Calculated properties

PW6B95-D3(BJ)//ωB97X-D3(BJ) gives the vapor-phase conversion of RhCl3 and SiH3 into RhCl2 and SiH3Cl by an abstraction mechanism (remark: the same calculation in ωB97M-V missed its lab check on transition metals' reaction enthalpies; a ground state's spin is unsure) an enthalpy of reaction at 298 K of -257.1 kJ mol⁻¹.
r2SCAN+rVV10 gives a freestanding HfO2 membrane with (111) faces and 8 cation layers, derived from the polar oIII polymorph (Pca2_1) (polar axis c, bare) (remark: not checked against measurements; the k-mesh can miss a band edge) a bulk-referenced electron affinity (positive polarization face) of 0.60 eV and a depth of the bulk conduction band minimum below the vacuum level of the negative polar face of 4.27 eV.
r2SCAN+rVV10 gives W ad-cluster of 5 atoms on a freestanding MoS2 sheet one layer thick, lacking one in 16 of its top S atoms (remark: this method missed its lab check; reactions weren't searched for, so a lower one may exist) an energy of the surface-bond-breaking configuration relative to the lowest-energy intact configuration of -1.64 eV.
HSE gives interstitial H near the interface of GeO2 on Ge(001) (0.8 Å into the amorphous GeO2 from interface 1, bonded to 1 O at charge +1, bonded to 1 O at charge -1) (remark: one site in one model; includes a wider rearrangement of the stack; the H stays a proton, with its electrons on the stack's own atoms; this method missed its lab check) an ε(+1/-1) − E_VBM, Ge of 0.62 eV, a (+1/-1) charge transition level below the CBM of Ge of 0.05 eV, a Fermi level above the amorphous GeO2 VBM at which charge states +1 and -1 have equal formation energy of 4.15 eV and an EC − Et (+1/-1, a-GeO2) of 1.04 eV.
r2SCAN+rVV10 predicts that polar orthorhombic (Pca21) Hf0.5Zr0.5O2 with Sc on 6.25% of the cation sites and compensating vacancies on 1.56% of the O sites (stress-free, one quasi-random Hf15Zr15Sc2O63 cell, single domain, axis 1 the long one and 3 along the polarization as counted from fluorite) (remark: not checked against measurements) has an elastic stiffness C44 of 86 GPa, an elastic stiffness C55 of 86 GPa and an elastic stiffness C66 of 122 GPa.
r2SCAN + Landauer transport gives titanium at a Σ3 (112)[1-10] symmetrical tilt grain boundary in face-centered cubic copper (substituting for Cu, 6.39 solute atoms per nm²) (remark: this method missed its lab check on pure metals' clean boundaries; the solute changed the boundary's structure; may not be converged) a change in specific resistance relative to the clean grain boundary of 0.44 fΩ m², an area-normalized resistance of 0.545 fΩ m², a 1 − T̄ (T̄ = mean electron transmission probability) of 38.1 % and a Landauer conductance per unit cross-sectional area of 0.6984 ×10¹⁵ S/m².
r²SCAN predicts that the Si-doped (11-23)[1-100] symmetric tilt GB in hcp Ru (substituting on the most compressed Ru site, one solute atom per 0.83 nm²) (remark: this method missed its lab check) has a segregation energy relative to a substitutional site in bulk Ru (negative = favorable segregation) of -0.21 eV.
PBEsol ΔSCF on r2SCAN+rVV10 geometries predicts that a Mo atom (in C5MoO5; bonded to 5 C, and to 2 Ge of the surface) of reacted Mo(CO)6 (split into C5MoO5 (on Ge) and CO (on Ge)) on pristine p(2×2)-reconstructed Ge(100) with buckled dimers (coverage 0.78 per nm²) (remark: its lab check passed, but had no case like this; its calibration, in a metal, may not carry over; other products may be lower; less sure for a transition metal in a compound) has a Mo 3d5/2 core ionization energy (relative to the vacuum level of the surface with no adsorbate, calibrated using one experimental peak) of 232.91 eV.
r2SCAN+rVV10 predicts that the etch step (*O)3Si(OH) + HBr(g) → (*O)3SiBr + H2O(g) (HBr replacing OH) on hydroxylated α-cristobalite SiO2(101) surface with a single-silanol density of 4.9 OH/nm² (1.63 nm² cell) has a length of the Si–Br bond formed in the reaction, in the product geometry of 2.21 Å.
LAK on r2SCAN geometries gives an O atom (bonded to 2 In, 1 Ga and 1 Zn; 3.99 Å from the defect) at interstitial H (charge -1; as a hydroxyl; nearest metals Zn at 2.2 Å, Zn at 2.4 Å, In at 2.8 Å, Ga at 2.9 Å and Zn at 3.1 Å) in am-InGaZnO4 (remark: such values missed their lab check; a learned potential made the glass; metals trap two of the electrons, and in HSE06 such forms are almost never as stable as charge +1; includes a lasting rearrangement of the glass) a NQCC C_Q for ¹⁷O of -2.76 MHz.
B2GP-PLYP-D3(BJ)//ωB97X-D3(BJ) gives the gas-phase dissociation Ga(vinyl)2 → Ga(vinyl) + C2H3 (remark: not checked against measurements) a ΔE_diss(0 K) of 1.79 eV.
harmonic transition-state theory on optB88-vdW//rev-vdW-DF2 gives the surface reaction CC(O)CHC(C)O_ads → CHC(C)O_ads + CCO_ads on Rh(211) with an O precoverage of 5.6 × 10¹⁴ atoms/cm² (1.07 nm² cell) (remark: the same calculation in rev-vdW-DF2 missed its lab check on clean surfaces' barriers; the layer rearranges into a higher form than its reference, and a lower one may exist; the search may have missed a lower arrangement of the layer) a log10(kf/s⁻¹) at 200 °C of 4.7, a log10(kf/s⁻¹) at 300 °C of 6.3, a log10(kf/s⁻¹) at 400 °C of 7.4 and a log10(k_rev/s⁻¹) at 300 °C, per site at unit coverages of 3.0.
HSE06 at r2SCAN's lattice gives C on O's site next to interstitial H in alpha-Al2O3 in R-3c (charge 0, C1 symmetry, local vibrational mode: the 2nd highest of 2, a bend or wag of H across its bond to C) a harmonic vibrational frequency of 1190 cm-1.
LAK on r2SCAN geometries predicts that a Ga atom (neighbours O at 1.82, 1.89, 1.95, 2.04 and 2.04 Å; nearest metal Ga at 3.11 Å; 2.0 Å from the defect) at an O vacancy (charge +2; the missing O was bonded to 3 Ga; nearest metals Ga at 1.7 Å, Ga at 2.0 Å, Ga at 2.0 Å, Ga at 3.0 Å and Ga at 3.5 Å) in am-Ga2O3 (remark: such values missed their lab check; a learned potential made the glass; includes a lasting rearrangement of the glass; the sign means little, as η is near 1) has a quadrupole interaction constant C_Q of the ⁷¹Ga nucleus of -9.6 MHz and an EFG asymmetry parameter η of 0.97.
harmonic transition-state theory on rev-vdW-DF2 gives O* + HBr* → Br* + OH* on Mo(110) (remark: this method missed its lab check on barriers) a log10 of the forward rate constant in s⁻¹ at 200 °C, per site at unit coverages of 12.1, a log10 of the forward rate constant in s⁻¹ at 300 °C, per site at unit coverages of 12.1, a log10 of the forward rate constant in s⁻¹ at 400 °C, per site at unit coverages of 12.1 and a log10(k_rev/s⁻¹) at 300 °C, per site at unit coverages of 1.1.
ωB97M-V//r2SCAN+rVV10 predicts that the reaction LaCl* + 2 F* → La vacancy + LaF2Cl(g) at a top La atom (originally bonded to 9 F) on LaF3(0001) surface (1.33 nm² cell) (remark: not checked against measurements) has an energy required for desorption of the etch product of 6.71 eV.
r2SCAN+rVV10 predicts that the band of the Si-Si stretch of Si bonded to three C and Si (mixed with the motion of the slab's own bonds; one mode per cell) at the reacting site after the step Si-H* + SiMe3(NMe2) → Si-SiMe3* + HNMe2 on hydrogen-terminated silicon (100)-(2×1) with one hydrogen atom at each end of every dimer (1.2 nm² cell) (remark: the product may have lower forms; less sure, as it couples to atoms that were held) has a harmonic frequency of 438 cm-1 and a harmonic freq. (deuterated, H → D) of 425 cm-1.
RPBE//rev-vdW-DF2 predicts that cleavage of iodine from surface-bound SiI3OH, with SiI2OH and I both staying adsorbed, on tetragonal MoSi2(112) terminated by silicon has a transition-state level on the energy profile, with the gas-phase reactant as zero of 0.41 eV.
HSE06-D3//r2SCAN+rVV10 predicts that atomic F adsorbed on Si0.5Ge0.5(100)-(2×1), with one H on each dimer atom (coverage 0.82 per nm²) (remark: not checked against measurements; one random arrangement of the alloy; a bond of the surface opens) has a ΔE_ads (negative means binding) of -3.73 eV and an adsorption energy relative to ½ F2 of -2.96 eV.
r2SCAN+rVV10 gives the reaction N-H* + TiCl4 → N-TiCl3* + HCl at a full inhibitor layer of acetylacetone (enol) (bound by Hacac + NH2* → C5H7O2* + NH3; 3.4 per nm²), less one molecule per cell, on amorphous Si3N4 surface with 4.3 NH2 nm⁻² and 4.3 NH nm⁻² (1.16 nm² cell) (remark: one patch of a glass that a learned potential made; the slab has a lower form) a partial charge of the reacting N atom at the transition state from Bader analysis of -1.65 e, a partial charge of the reacting H atom at the transition state from Bader analysis of 0.34 e, a partial charge of the reacting Ti atom at the transition state from Bader analysis of 2.14 e and a partial charge of the reacting Cl atom at the transition state from Bader analysis of -0.38 e.
GGA-PBEsol gives Al/Ta co-doped tetragonal ZrO2 (P42/nmc) with 12.5% Al and 12.5% Ta on the cation sites (stress-free, one quasi-random Zr24Al4Ta4O64 cell) (remark: not checked against measurements; the tetragonal cell is distorted, and is tetragonal only on average; the cell is held, and may deform if free) a one third of the trace of the optical dielectric tensor of 5.37.
scalar-relativistic r2SCAN gives the isolated neutral S–Re diatomic system (lowest electronic state found, spin-unrestricted) a Nα − Nβ at R = 0.6 Å of 3, a Nα − Nβ at R = 0.7 Å of 3, a Nα − Nβ at R = 0.8 Å of 3, a Nα − Nβ at R = 0.9 Å of 1, a Nα − Nβ at R = 1 Å of 1 and a Nα − Nβ at R = 1.1 Å of 1.
LAK predicts that Ru on Al's site in a stack of amorphous Al2O3 between Ru(0001) electrodes (2.0 Å from the electrode's outer plane at interface 1, at a site bonded to 3 O + 2 Ru, 10.5×10¹³ per cm²) (remark: one site in one model) has a Bader electrons gained by the electrode from the defect of -0.81 and a Bader charge of the Ru atom of 0.76 e.
GGA-PBEsol gives the point defect Mn_Al in θ-copper dialuminide in I4/mcm, No. 140 (remark: not checked against measurements) a V_rel of -4.0 Å^3, an on-site magnetic moment of the solute of 3.2 Bohr magnetons, a change in total magnetic moment due to the defect of 3.4 Bohr magnetons, a formation energy sensitivity to equibiaxial tensile strain in the (001) plane, ∂E_form/∂ε of 8 meV/% and a dE_f/dε (uniaxial stress ∥ [100], tensile ε > 0) of 3 meV/%.
CCSD(T)//ωB97X-D3(BJ) predicts that the gas-phase DEA channel CoI(CO)2 + e⁻ → CoI(CO)⁻ + CO (remark: not checked against measurements) has a thermodynamic threshold (T = 0 K) of -1.06 eV.
CCSD(T)//ωB97X-D3(BJ) gives gaseous CF3C≡CF (name: tetrafluoropropyne) (remark: not checked against measurements) a vertical electron detachment energy of the anion of 2.19 eV.
CCSD(T)//ωB97X-D3(BJ) gives the gas-phase dissociative ionization e⁻ + NMe2 → NMe⁺ (rearranged) + CH3 + 2 e⁻ (parent molecule: dimethylaminyl radical) (remark: not checked against measurements) a thermodynamic threshold (T = 0 K) of 10.63 eV.
B2GP-PLYP-D3(BJ)//ωB97X-D3(BJ) gives the gas-phase reaction e + RuOI2 → RuOI + I⁺ + 2e (remark: not checked against measurements; includes a large, rough spin-orbit shift; a ground state's spin is unsure) a thermodynamic threshold (T = 0 K) of 13.10 eV.
r²SCAN gives the point defect In_i in zinc-blende indium phosphide in F-43m, No. 216 (charge +1, atom: In with 4 P at 2.69 to 2.70 Å and 6 In at 3.09 to 3.10 Å, part of the defect) a net Bader charge on In in the ground state of 0.41 e and a Bader charge difference Δq of In (defective minus pristine crystal) of -0.41 e.
rev-vdW-DF2 gives the CH3O/TiSi2(021) adsorption system (C49 phase, Si outermost layer, axes ordered a < c < b) (remark: this method missed its lab check) an energy of formation from CH4(g), H2O(g) and H2(g) of -0.38 eV.
PBE0-D3(BJ) gives gaseous Nb(SiMe3)Cl4 a molecular dipole moment of 2.14 D, an E_HOMO of -7.14 eV, a computed HOMO/LUMO gap, ΔEH-L of 3.73 eV, a zero-point vibrational correction of 307.4 kJ mol⁻¹, an entropy at 298 K and standard pressure of 538 J/(mol K) and a harmonic wavenumber of the most intense infrared absorption of 853 cm-1.
rev-vdW-DF2 gives the reaction Ir(MeCp)(chd)* + O* → Ir(cyclo[C(CH2)CHCHCHCH])(chd)* + OH* on Ir(111) precovered with 7.4 O per nm² (1.61 nm² cell, chd: 1,3-cyclohexadiene) (remark: this method missed its lab check on clean surfaces' barriers; the clean surface's cell may differ in width) a coverage-induced shift of the transition-state energy from its clean-surface value, both relative to the gas phase of 0.93 eV.